First-principles data

formula & symmetry & system & theory & surface energy [J/m2] \\
\hline
S5 Ta1(001) & P21/m, No. 11 & terminated by 2 S, with S beneath & r2SCAN+rVV10 & 0.15 \\
La7 Pd3(10-10) & P63mc, No. 186 & La-terminated, with 2 La beneath & r2SCAN & 0.85 \\
Ba6 O17 Ti4 Y2(10-10) & P63/mmc, No. 194 & terminated by Ba2O4 (out of Ba4Ti4O6), with 2 O, Ba2Ti4O2 (out of Ba4Ti4O6) and 8 O beneath & r2SCAN & 1.49 \\
Ba1 Mg2 O7 Si2(11-2) & C2/c, No. 15 & Ba-terminated, with BaO and 4 O beneath & r2SCAN & 1.01 \\
B2 S6 Sr3(10-1) & C2/c, No. 15 & S-terminated, with Sr beneath & r2SCAN & 0.38 \\
DyFeO3 orthoferrite(001) & - & O-terminated, with 2 O and Dy beneath & r2SCAN+U & 1.53 \\
NiAs-type NiBi(20-21) & P63/mmc, No. 194 & terminated by half a plane of Ni, with Bi beneath & r2SCAN & 0.64 \\
Mn2RuSi & F-43m & (110) surface, ending in Mn2RuSi over Mn2RuSi & r2SCAN & 1.77 \\
Mn1 O8 S2(110) & C2/m, No. 12 & O-terminated, with O and S beneath & r2SCAN+U+rVV10 & 0.11 \\
Al9 Ca2 Ir3(110) & Cmcm, No. 63 & Al-terminated, with CaIr2Al5 beneath & r2SCAN & 1.59 \\
TiAl3-type VPd3(101) & - & terminated by half a plane of Pd, with Pd and V beneath & r2SCAN & 2.07 \\
Al9 Sr5(0001) & R-3m, No. 166 & terminated by half a plane of Sr, with Al beneath & r2SCAN & 0.62 \\
chalcopyrite BeGeAs2(110) & - & As-terminated, with BeGe beneath & r2SCAN & 0.93 \\
Co1 O6 Sr2 W1(10-1) & P21/c, No. 14 & O-terminated, with O and O beneath & r2SCAN+U & 1.12 \\
Y2CrO6 & C2/c & (20-1) surface, ending in 2 O over O & r2SCAN & 0.68 \\
As1 Ba1 K1 O4(001) & Pnma, No. 62 & Ba-terminated, with 2 O beneath & r2SCAN & 0.58 \\
H7 Li1 Mg2 Ru1(10-10) & P63/mmc, No. 194 & Mg2H3-terminated, with 4 H beneath & r2SCAN & 0.48 \\
X2-Lu2SiO5 & C2/c & (10-1) surface, ending in O over O and Lu & r2SCAN & 1.15 \\
Ba6 O1 Si2(010) & P21/c, No. 14 & Ba-terminated, with Ba and Si beneath & r2SCAN & 0.34 \\
Ba1 Te2(110) & I4/mcm, No. 140 & terminated by half a plane of Te, with Te beneath & r2SCAN+rVV10 & 0.61 \\
F2 Nb1 S2(2-12) & P-1, No. 2 & terminated by 2 F (out of SF2), with S (out of Nb2S2), SF2, Nb2S (out of Nb2S2), S (out of SF2) and SF2 beneath & r2SCAN+rVV10 & 0.33 \\
Au2 Ba1(0001) & P6/mmm, No. 191 & terminated by half a plane of Au, with Ba beneath & r2SCAN & 0.75 \\
pyrite-type GeN2 & Pa-3 & (110) surface, ending in N over Ge2N2 & r2SCAN & 2.74 \\
Cr1 Ge1 O6 W1(110) & P42nm, No. 102 & terminated by O (out of 3 O), with 2 O (out of 3 O) and Cr2Ge2W2O6 beneath & r2SCAN+U & 1.23 \\
Sn2SiS4 & P21/c & (110) surface, ending in Sn over S & r2SCAN+rVV10 & 0.21 \\
Al2 Ge1 N4 Zn1(101) & I-42m, No. 121 & terminated by half a plane of Zn, with N beneath & r2SCAN & 2.93 \\
Cu1 Mn1 O2(100) & C2/m, No. 12 & O-terminated, with CuMn beneath & r2SCAN+U & 0.43 \\
Ni1 P1 V1(001) & Pnma, No. 62 & V-terminated, with P beneath & r2SCAN & 2.15 \\
NiSeO3 & Pnma & (001) surface, ending in O over 2 O & r2SCAN+U & 0.41 \\
Ni2 Sc3 Si3(100) & Cmcm, No. 63 & Ni2 Sc3 Si3-terminated, with Ni2 Sc3 Si3 beneath & r2SCAN & 2.10 \\
Ba4 Mo3 O10(001) & I4/mmm, No. 139 & O-terminated, with Ba beneath & r2SCAN & 0.50 \\
Ge2 Ru2 Y1(101) & I4/mmm, No. 139 & Ge-terminated, with Ru beneath & r2SCAN & 1.97 \\